K2HfSi3O9 (P63/m) was studied in HSE, where its magnetic moment per atom equals 0.00 μB per atom.

Within r²SCAN+rVV10, Cu2MgSiSe3S (Cm, #8) is found to have a magnetic moment per atom of 0.00 μB per atom.

Sc9Mg3O2 (P-3m1, #164) was studied in r²SCAN+rVV10 (remark: the magnetic order is undecided), where its magnetic moment per atom equals 0.04 μB per atom.

Within r²SCAN, Ce3Pt4 (R-3) (remark: the magnetic order is undecided) is found to have a magnetic moment per atom of 0.41 μB per atom.

Rb2HfS4 (Pbca, #61) was studied in r²SCAN+rVV10, where its magnetic moment per atom equals 0.00 μB per atom.

K2PdC2 (P-3m1, #164) was studied in HSE, where its magnetic moment per atom equals 0.00 μB per atom.

Within r²SCAN, Sr3Pt4Cd7 (C2/m) is found to have a magnetic moment per atom of 0.00 μB per atom.

ilmenite-type ZnGeO3 (R-3) was studied in optB86b-vdW, where its magnetic moment per atom equals 0.00 μB per atom.

Within r²SCAN, Ba3Ge2N2 (P2_1/m, #11) is found to have a magnetic moment per atom of 0.00 μB per atom.

Within r²SCAN+U, Ca2NiWO6 (P21/c) is found to have a magnetic moment per atom of 0.00 μB per atom.

Within r²SCAN+U, VSiO3 (C2/c, #15) is found to have a magnetic moment per atom of 0.00 μB per atom.

Cu2MgO4 (I4_1/amd, #141) was studied in r²SCAN+U, where its magnetic moment per atom equals 0.00 μB per atom.

Within HSE06+D3, Bi4Al2S9 (P-3c1, #165) is found to have a magnetic moment per atom of 0.00 μB per atom.

MoFeSi (Pnma, #62) was studied in r²SCAN, where its magnetic moment per atom equals 0.00 μB per atom.

Within r²SCAN, HfTiIr (I4mm, #107) is found to have a magnetic moment per atom of 0.00 μB per atom.

BaZn2O3 (Immm) was studied in HSEsol, where its magnetic moment per atom equals 0.00 μB per atom.

Pr2Ni3Rh (R-3m, #166) was studied in r²SCAN (remark: 4f moments left out), where its magnetic moment per atom equals 0.00 μB per atom.

Ca2In2S5 (P-3m1, #164) was studied in r²SCAN+rVV10, where its magnetic moment per atom equals 0.00 μB per atom.

ZrNiIn (P-62c, #190) was studied in r²SCAN, where its magnetic moment per atom equals 0.00 μB per atom.

Sr3BiN (Pm-3m, #221) was studied in r²SCAN, where its magnetic moment per atom equals 0.00 μB per atom.

Within r²SCAN, Fe5Co3 (Im-3m) is found to have a magnetic moment per atom of 2.38 μB per atom.

Within r²SCAN, Y4Zn3Ga (Pmm2, #25) (remark: the magnetic order is undecided) is found to have a magnetic moment per atom of 0.22 μB per atom.

Within r²SCAN+U, ludwigite-type Ni2AlO2(BO3) is found to have a magnetic moment per atom of 0.00 μB per atom.

Within r²SCAN, Y7Rh3 (P6_3mc, #186) is found to have a magnetic moment per atom of 0.03 μB per atom.

TiSeBr (P2_1/m, #11) was studied in r²SCAN+D4, where its magnetic moment per atom equals 0.00 μB per atom.

SrPb3 (Pm-3m, #221) was studied in r²SCAN, where its magnetic moment per atom equals 0.00 μB per atom.

Within r²SCAN+rVV10, ZrSnO4 (Cmmm, #65) is found to have a magnetic moment per atom of 0.00 μB per atom.

ScTaC (P-3m1, #164) was studied in r²SCAN, where its magnetic moment per atom equals 0.00 μB per atom.

Bi8Te7 (P-3m1) was studied in r²SCAN+rVV10, where its magnetic moment per atom equals 0.00 μB per atom.

Within r²SCAN+rVV10, Ge3SbTe6 (P21/m) is found to have a magnetic moment per atom of 0.00 μB per atom.

Zn3BeTe4 (I-42m, #121) was studied in r²SCAN+rVV10, where its magnetic moment per atom equals 0.00 μB per atom.

Within r²SCAN, Tb2FeC4 (Ibam, #72) (remark: 4f moments left out) is found to have a magnetic moment per atom of 0.00 μB per atom.